Relaxed structures from a DFT study of NiCp2 adsorbed on hydroxylated anatase TiO2(001), with 4.7 terminal OH per nm²

They can include metastable forms and reference structures, such as a clean host or a free molecule. Learned potentials proposed many of the starting structures, and made any amorphous part.

A slab (C10H22NiO78Ti36, net moment 1.3 μB), relaxed in r2SCAN+rVV10 with the first 63 atoms held:
147
Lattice="11.3252 0 0 0 11.3252 0 0 0 33" pbc="T T F"
H 8.209 0.358 5
H 1.219 0.565 5.51
H 5.074 3.08 5.616
O 7.602 0.597 5.709
H 11.316 2.146 5.725
O 0.296 0.587 5.818
O 3.492 0.589 5.821
H 3.692 1.567 5.768
H 7.426 2.144 5.76
O 11.254 3.138 5.788
O 4.137 3.077 5.883
O 7.269 3.125 5.881
O 0.017 5.879 6.621
O 3.733 5.895 6.627
O 7.56 5.909 6.598
O 11.28 9.149 6.622
O 3.805 9.166 6.598
O 7.571 9.197 6.658
Ti 11.31 4.165 7.205
Ti 3.755 10.856 7.22
Ti 7.536 10.867 7.233
Ti 3.772 4.221 7.28
Ti 7.527 4.213 7.252
Ti 11.322 10.812 7.269
Ti -0.001 7.499 7.414
Ti 3.772 7.538 7.405
Ti 7.549 7.511 7.417
O 9.453 11.131 7.65
O 5.666 11.151 7.643
O 1.909 3.917 7.657
O 9.411 4.004 7.693
O 5.644 4.198 7.778
O 5.663 7.532 7.775
O 9.434 7.519 7.785
O 1.884 7.566 7.78
O 1.871 10.9 7.752
O 3.765 3.738 9.233
O 7.541 3.722 9.218
O 11.323 3.737 9.187
O 7.551 11.246 9.197
O 11.315 11.25 9.237
O 3.781 11.277 9.204
O 3.774 7.502 9.328
O 7.546 7.479 9.333
O 11.324 7.494 9.337
Ti 1.874 3.714 9.639
Ti 9.431 3.734 9.633
Ti 5.655 11.305 9.639
Ti 9.438 11.298 9.65
Ti 5.659 3.75 9.663
Ti 1.887 7.501 9.727
Ti 5.658 7.518 9.728
Ti 9.437 7.51 9.728
Ti 1.89 11.271 9.658
O 1.877 1.839 10.058
O 5.665 1.846 10.059
O 9.434 1.844 10.06
O 1.883 5.615 10.093
O 5.657 5.631 10.125
O 9.435 5.617 10.103
O 1.894 9.389 10.119
O 5.66 9.404 10.093
O 9.427 9.398 10.096
O 5.641 11.289 11.61
O 9.436 11.294 11.637
O 1.865 3.721 11.672
O 5.671 3.721 11.694
O 9.432 3.722 11.681
O 1.885 7.512 11.671
O 5.661 7.516 11.703
O 9.431 7.507 11.691
O 1.888 11.296 11.661
Ti 1.881 9.411 12.032
Ti 5.66 9.41 12.023
Ti 9.43 9.411 12.021
Ti 5.65 1.831 12.075
Ti 1.882 1.862 12.094
Ti 9.426 1.86 12.085
Ti 1.879 5.612 12.087
Ti 5.673 5.588 12.118
Ti 9.436 5.597 12.12
O 3.77 9.41 12.43
O 7.544 9.413 12.422
O 11.321 9.391 12.426
O 3.756 1.846 12.539
O 7.55 1.805 12.505
O 11.314 1.797 12.544
O 3.779 5.608 12.524
O 11.323 5.598 12.542
O 7.546 5.619 12.579
O 5.666 1.462 13.986
O 1.897 6.044 13.984
O 1.88 9.412 14
O 9.432 9.421 13.978
O 5.66 9.479 13.986
O 1.871 1.747 14.113
O 9.411 1.702 14.096
O 5.635 5.772 14.119
O 9.458 5.844 14.082
Ti 3.772 9.432 14.333
Ti 7.547 9.401 14.337
Ti 11.314 9.404 14.335
Ti 0.005 1.438 14.496
Ti 3.785 1.438 14.51
Ti 7.542 1.384 14.464
Ti 0.015 6.087 14.506
Ti 3.774 6.087 14.462
Ti 7.562 6.046 14.556
O 3.822 7.773 15.092
O 7.52 7.766 15.117
O 11.304 7.786 15.141
O 3.724 11.076 15.134
O 7.585 11.052 15.134
O 11.31 11.092 15.088
O 4.073 2.486 15.928
O 7.215 2.497 15.906
O 0.307 5.031 15.911
O 3.396 4.974 15.895
O 11.225 2.501 16.025
H 3.856 3.461 15.987
H 0.148 4.047 15.996
H 7.539 4.066 16.048
O 7.603 5.057 16.014
H 6.268 2.514 16.141
H 2.441 4.951 16.094
H 10.442 2.376 16.573
H 2.028 8.147 16.814
H 5.579 8.204 16.863
H 1.961 10.836 17.008
H 5.489 10.897 16.99
C 2.002 8.723 17.726
C 5.561 8.804 17.76
C 1.957 10.135 17.829
C 5.522 10.218 17.829
Ni 3.757 9.402 18.752
C 2.025 8.181 19.049
C 5.555 8.294 19.095
C 1.975 10.469 19.214
C 5.467 10.584 19.204
H 2.07 7.132 19.295
H 5.569 7.249 19.366
H 1.975 0.144 19.62
H 5.404 0.266 19.585
C 1.993 9.258 19.967
C 5.512 9.392 19.987
H 2.021 9.179 21.043
H 5.476 9.339 21.064

A slab (C10H22NiO78Ti36, net moment 2 μB), relaxed in r2SCAN+rVV10 with the first 63 atoms held:
147
Lattice="11.3252 0 0 0 11.3252 0 0 0 33" pbc="T T F"
H 8.209 0.358 5
H 1.219 0.565 5.51
H 5.074 3.08 5.616
O 7.602 0.597 5.709
H 11.316 2.146 5.725
O 0.296 0.587 5.818
O 3.492 0.589 5.821
H 3.692 1.567 5.768
H 7.426 2.144 5.76
O 11.254 3.138 5.788
O 4.137 3.077 5.883
O 7.269 3.125 5.881
O 0.017 5.879 6.621
O 3.733 5.895 6.627
O 7.56 5.909 6.598
O 11.28 9.149 6.622
O 3.805 9.166 6.598
O 7.571 9.197 6.658
Ti 11.31 4.165 7.205
Ti 3.755 10.856 7.22
Ti 7.536 10.867 7.233
Ti 3.772 4.221 7.28
Ti 7.527 4.213 7.252
Ti 11.322 10.812 7.269
Ti -0.001 7.499 7.414
Ti 3.772 7.538 7.405
Ti 7.549 7.511 7.417
O 9.453 11.131 7.65
O 5.666 11.151 7.643
O 1.909 3.917 7.657
O 9.411 4.004 7.693
O 5.644 4.198 7.778
O 5.663 7.532 7.775
O 9.434 7.519 7.785
O 1.884 7.566 7.78
O 1.871 10.9 7.752
O 3.765 3.738 9.233
O 7.541 3.722 9.218
O 11.323 3.737 9.187
O 7.551 11.246 9.197
O 11.315 11.25 9.237
O 3.781 11.277 9.204
O 3.774 7.502 9.328
O 7.546 7.479 9.333
O 11.324 7.494 9.337
Ti 1.874 3.714 9.639
Ti 9.431 3.734 9.633
Ti 5.655 11.305 9.639
Ti 9.438 11.298 9.65
Ti 5.659 3.75 9.663
Ti 1.887 7.501 9.727
Ti 5.658 7.518 9.728
Ti 9.437 7.51 9.728
Ti 1.89 11.271 9.658
O 1.877 1.839 10.058
O 5.665 1.846 10.059
O 9.434 1.844 10.06
O 1.883 5.615 10.093
O 5.657 5.631 10.125
O 9.435 5.617 10.103
O 1.894 9.389 10.119
O 5.66 9.404 10.093
O 9.427 9.398 10.096
O 5.647 11.289 11.61
O 9.441 11.296 11.641
O 1.869 3.721 11.675
O 5.666 3.722 11.694
O 9.433 3.725 11.678
O 1.888 7.51 11.674
O 5.661 7.517 11.702
O 9.429 7.508 11.69
O 1.885 11.292 11.657
Ti 1.889 9.409 12.031
Ti 5.656 9.41 12.023
Ti 9.437 9.414 12.021
Ti 5.65 1.831 12.076
Ti 1.884 1.856 12.099
Ti 9.433 1.867 12.084
Ti 1.879 5.609 12.091
Ti 5.668 5.589 12.118
Ti 9.432 5.601 12.119
O 0 9.383 12.426
O 3.772 9.412 12.436
O 7.547 9.413 12.415
O 3.761 1.841 12.532
O 7.555 1.814 12.51
O 11.312 1.805 12.547
O 3.777 5.618 12.531
O 11.321 5.601 12.543
O 7.541 5.615 12.577
O 5.665 1.461 13.984
O 1.893 6.018 14
O 1.883 9.408 13.997
O 9.438 9.426 13.979
O 5.662 9.474 13.987
O 1.879 1.694 14.09
O 9.419 1.742 14.105
O 5.633 5.777 14.121
O 9.45 5.856 14.073
Ti 0.001 9.395 14.333
Ti 3.772 9.426 14.349
Ti 7.547 9.41 14.322
Ti 3.781 1.417 14.505
Ti 7.542 1.411 14.466
Ti 11.314 1.43 14.507
Ti 0.007 6.079 14.506
Ti 3.773 6.093 14.473
Ti 7.557 6.049 14.553
O 3.82 7.773 15.116
O 7.532 7.772 15.107
O 11.297 7.782 15.143
O 7.598 11.067 15.108
O 11.321 11.089 15.09
O 3.735 11.061 15.154
O 4.046 2.476 15.919
O 7.176 2.505 15.91
O 0.217 5.011 15.91
O 3.426 4.967 15.905
H 3.849 3.458 15.969
H 0.061 4.033 16.026
O 7.61 5.068 16.017
O 11.303 2.446 16.067
H 6.224 2.538 16.118
H 7.551 4.078 16.07
H 2.483 4.97 16.143
H 9.35 8.701 16.749
H 0.469 2.093 16.817
H 5.842 8.414 16.866
H 5.728 11.111 16.977
H 9.248 0.061 17.071
C 9.35 9.239 17.686
C 5.811 9.017 17.761
C 5.749 10.444 17.824
C 9.307 10.656 17.862
Ni 7.565 9.754 18.744
C 9.388 8.632 18.969
C 5.84 8.516 19.088
H 9.409 7.572 19.163
C 5.756 10.82 19.186
C 9.295 10.92 19.251
H 5.906 7.477 19.369
H 5.742 0.506 19.564
H 9.232 0.569 19.71
C 9.332 9.668 19.938
C 5.828 9.629 19.971
H 9.315 9.535 21.009
H 5.869 9.584 21.049
